[GAM] Sn₂PtS₆ in C2/m (remark: doubtful): hole effective mass (harmonic mean over directions) = 1.333 mₑ
[HSE06] Tl₃AgH₄ in Imm2 (remark: doubtful): hole effective mass (harmonic mean over directions) = 0.371 mₑ
[rev-vdW-DF2] Bi2O2ClBr in P4mm, sheet, 1 layer (remark: doubtful): hole effective mass (harmonic mean over directions) = 1.166 mₑ
[HSE06] GaAl₃P₂Sb₂ in Cm: hole effective mass (harmonic mean over directions) = 0.206 mₑ, Voigt–Reuss–Hill shear modulus = 40.91 GPa, E_VRH = 102.5 GPa, ν (Hill average) = 0.252, empirically estimated Vickers hardness = 6.178 GPa, isotropic aggregate VP = 5.662 km s⁻¹
[LDA] TeS2 in C2, sheet, 2 layers: hole effective mass (harmonic mean over directions) = 1.236 mₑ
[r2SCAN] SnGeSiO6 in P312 (remark: doubtful): hole effective mass (harmonic mean over directions) = 3.011 mₑ
[PBEsol] Ba₂ZnNSb in P2₁/m: hole effective mass (harmonic mean over directions) = 0.222 mₑ
[AM05] ScInS₂ in P6₃/mmc: hole effective mass (harmonic mean over directions) = 0.290 mₑ
[PBEsol] In₂AlGaSe₄ in Pm: hole effective mass (harmonic mean over directions) = 0.300 mₑ, Voigt–Reuss–Hill shear modulus = 22.43 GPa, E_VRH = 55.16 GPa, maximum zone-centre vibrational frequency of the computational cell = 353.9 cm-1, mixing energy relative to InGaSe₂ and InAlSe₂ in the Pmn21 structure = 1.884 meV atom⁻¹, ν (Hill average) = 0.230
[r²SCAN+D3(BJ)] Bi₂Sb₂STe₅ in Cm: hole effective mass (harmonic mean over directions) = 0.164 mₑ
[LDA] cubic CaF₂: hole effective mass (harmonic mean over directions) = 1.945 mₑ
[MS-B86bl] LuScS₂Br₂ in Pmm2, sheet, 1-layer slab: hole effective mass (harmonic mean over directions) = 0.485 mₑ